Electrons as charge carriers in monoclinic Bi₂Ba₂S₅ in C2/m, #12 was studied in r²SCAN with spin–orbit coupling (remark: The undoped crystal's own electrons and holes change the coefficient by 10 μV/K or more up to 10¹⁸ per cm³ at 900 K, and the second set's often at heavier doping and lower temperature too. Those values hang on the gap, and on giving electrons and holes the same relaxation time. r2SCAN usually makes a gap too narrow. HSE06 gives these bands a gap of 1.28 eV), where its largest ratio of power factor to scattering time at 300 K with a thermopower of at least 100 μV/K in magnitude equals 8.9 ×10¹⁰ W/(m K² s).

Within r2SCAN meta-GGA, tetragonal Ga₂MgSiAs₄ in I4̄2m, #121 (remark: without LO-TO splitting) is found to have a highest phonon wavenumber at q = 0 (without LO–TO splitting) of 384 cm⁻¹.

Within r²SCAN with spin–orbit coupling, holes in δ-strontium metasilicate is found to have a (S²σ/τ)_max at T = 300 K of 9.8 ×10¹⁰ W/(m K² s), a (S²σ/τ)_max at T = 600 K of 9.0 ×10¹⁰ W/(m K² s) and a (S²σ/τ)_max at T = 900 K of 7.7 ×10¹⁰ W/(m K² s).

tetragonal BeZn₂MgO₄ in I4̄2m, #121 (temp. 300 K) was studied in r2SCAN meta-GGA, where its κL along a equals 30 W m⁻¹ K⁻¹, its b-direction phonon thermal conductivity kph equals 30 W m⁻¹ K⁻¹ and its phonon thermal conductivity parallel to c equals 26 W m⁻¹ K⁻¹.

trigonal Th₂N₂Se in P3̄m1, #164 (temp. 300 K) was studied in r2SCAN meta-GGA, where its median heat-carrier speed in the least thermally conductive direction equals 1.6 km/s and its median phonon scattering time for heat-carrying modes in the direction of poorest heat conduction equals 32 ps.

Within HSE06 with spin–orbit coupling, holes in triclinic In₂ZnSe₃S in P1, #1 is found to have a (S²σ/τ)_max at T = 300 K of 8.6 ×10¹⁰ W/(m K² s), a (S²σ/τ)_max at T = 600 K of 29 ×10¹⁰ W/(m K² s) and a (S²σ/τ)_max at T = 900 K of 51 ×10¹⁰ W/(m K² s).

Holes in orthorhombic Al₂Ba₃P₄ in Pnma, #62 was studied in r²SCAN with spin–orbit coupling, where its S at carrier concentration 1e+18 cm⁻³ and T = 900 K equals 718 μV/K, its S at carrier concentration 1e+19 cm⁻³ and T = 900 K equals 520 μV/K, its S at carrier concentration 1e+20 cm⁻³ and T = 900 K equals 324 μV/K and its S at carrier concentration 1e+21 cm⁻³ and T = 900 K equals 135 μV/K.

double perovskite TaLa₂LiO₆ was studied in r2SCAN meta-GGA, where its V/N equals 12.9 Å^3/atom.